Simulation summary

| compound | symmetry | case | functional | remark | result |
|---|---|---|---|---|---|
| β-trisilicon tetranitride | P6_3/m | bismuth atom occupying a silicon lattice site, total spin moment of 1 μB in the -2 charge state and 0 μB in the -3 charge state | r²SCAN | it has rearranged away from the named sites; such values missed their lab check | E_rel (q = -2, from the q = -3 geometry) 1.41 eV; E_rel (q = -3, from the q = -2 geometry) 0.87 eV |
| InGaZnO4 | P2/m | interstitial Ga, with its cations ordered, net spin 0 μB at charge +3 and 1 μB at charge +2, in a metastable form at charge +3 | HISS | the same atoms are lower as another defect; one charge is never the lowest (negative U); from an extrapolated curve; such values missed their lab check | E_rel (q = +2, from the q = +3 geometry) 1.11 eV; dimensionless Huang–Rhys coupling constant S for the defect relaxing in charge state +2 from its charge +3 geometry 28 |
| monoclinic hafnium(IV) oxide | P2_1/c | nickel atom occupying a hafnium lattice site, total spin moment of 2 μB in the -2 charge state and 1 μB in the -3 charge state | HISS | a lower electronic state was found; such values missed their lab check | E_rel (q = -2, from the q = -3 geometry) 1.62 eV; E_rel (q = -3, from the q = -2 geometry) 1.49 eV |
| 4H-carborundum | - | fluorine atom occupying a carbon lattice site, k configuration on the C sublattice, M(q = +1) = 0 μ_B, M(q = 0) = 1 μ_B | DD-r2SCAN | from an extrapolated curve; such values missed their lab check | E_rel (q = 0, from the q = +1 geometry) 0.55 eV; dimensionless Huang–Rhys coupling constant S for the defect relaxing in charge state 0 from its charge +1 geometry 13 |
| alpha-aluminum(III) oxide | - | bromine atom occupying an oxygen lattice site, total spin moment of 1 μB in the 0 charge state and 0 μB in the -1 charge state | DD-r2SCAN | one charge is never the lowest (negative U); such values missed their lab check | E_rel (q = 0, from the q = -1 geometry) 2.01 eV; dimensionless Huang–Rhys coupling constant S for the defect relaxing in charge state 0 from its charge -1 geometry 34; effective vibrational energy ħΩ of the charge 0 state along the 0/-1 configuration coordinate 54 meV; E_rel (q = -1, from the q = 0 geometry) 1.78 eV; dimensionless Huang–Rhys coupling constant S for the defect relaxing in charge state -1 from its charge 0 geometry 27; effective vibrational energy ħΩ of the charge -1 state along the 0/-1 configuration coordinate 58 meV |
| alpha-quartz silicon(IV) oxide | - | sulfur atom occupying an oxygen lattice site, total spin moment of 0 μB in the +2 charge state and 1 μB in the +1 charge state | DD-r2SCAN | it has rearranged away from the named sites; the same atoms are lower as another defect; a lower electronic state was found; such values missed their lab check | E_rel (q = +2, from the q = +1 geometry) 2.66 eV; E_rel (q = +1, from the q = +2 geometry) 4.07 eV |
| alpha-gallium mononitride | - | tin-vacancy pair (Sn_Ga–V_N), total spin moment of 0 μB in the +2 charge state and 1 μB in the +1 charge state | r²SCAN | such values missed their lab check | E_rel (q = +2, from the q = +1 geometry) 0.69 eV; dimensionless Huang–Rhys coupling constant S for the defect relaxing in charge state +2 from its charge +1 geometry 26; effective vibrational energy ħΩ of the charge +2 state along the +2/+1 configuration coordinate 23 meV; effective vibrational energy ħΩ of the charge +1 state along the +2/+1 configuration coordinate 23 meV; emission bandwidth at 0 K for hole capture by a center of charge +1 0.38 eV |
| diamond cubic Si | Fd-3m | N on Si's site, net spin 0 μB at charge +1 and 1 μB at charge 0 | HISS | such values missed their lab check | E_rel (q = +1, from the q = 0 geometry) 0.44 eV; E_rel (q = 0, from the q = +1 geometry) 0.53 eV |
| wurtzite aluminium nitride | - | silicon atom occupying a nitrogen lattice site, total spin moment of 1 μB in the 0 charge state and 0 μB in the -1 charge state | r²SCAN | such values missed their lab check | E_rel (q = 0, from the q = -1 geometry) 0.67 eV; dimensionless Huang–Rhys coupling constant S for the defect relaxing in charge state 0 from its charge -1 geometry 12; effective vibrational energy ħΩ of the charge 0 state along the 0/-1 configuration coordinate 45 meV; E_rel (q = -1, from the q = 0 geometry) 0.69 eV; dimensionless Huang–Rhys coupling constant S for the defect relaxing in charge state -1 from its charge 0 geometry 12; effective vibrational energy ħΩ of the charge -1 state along the 0/-1 configuration coordinate 46 meV |
| β-Ga2O3 | C2/m | Pt on Ga's site, on the Ga site with 6 O neighbours at a mean 2.00 Å, net spin 1 μB at charge 0 and 0 μB at charge -1 | HISS | such values missed their lab check | E_rel (q = 0, from the q = -1 geometry) 1.61 eV; dimensionless Huang–Rhys coupling constant S for the defect relaxing in charge state 0 from its charge -1 geometry 35; effective vibrational energy ħΩ of the charge 0 state along the 0/-1 configuration coordinate 42 meV; E_rel (q = -1, from the q = 0 geometry) 1.64 eV; dimensionless Huang–Rhys coupling constant S for the defect relaxing in charge state -1 from its charge 0 geometry 43; effective vibrational energy ħΩ of the charge -1 state along the 0/-1 configuration coordinate 34 meV |
| diamond-cubic Ge | Fd-3m | Sn on Ge's site next to interstitial H, net spin 0 μB at charge +1 and 1 μB at charge 0, in a metastable form at charge +1 | HSE06 | one charge is never the lowest (negative U); the pair isn't bound at some charges; one charge would lose its carrier to a band; such values missed their lab check | E_rel (q = +1, from the q = 0 geometry) 0.06 eV; dimensionless Huang–Rhys coupling constant S for the defect relaxing in charge state +1 from its charge 0 geometry 5.3; effective vibrational energy ħΩ of the charge +1 state along the +1/0 configuration coordinate 11 meV; E_rel (q = 0, from the q = +1 geometry) 0.08 eV; dimensionless Huang–Rhys coupling constant S for the defect relaxing in charge state 0 from its charge +1 geometry 6.3; effective vibrational energy ħΩ of the charge 0 state along the +1/0 configuration coordinate 13 meV |